Simulation summary

Q: What does r2SCAN+D4 give for H6 Se1 Si2 [P4_2nm]?
A: The density is 1.59 g/cm³ and the energy above competing phases is 14 meV/atom.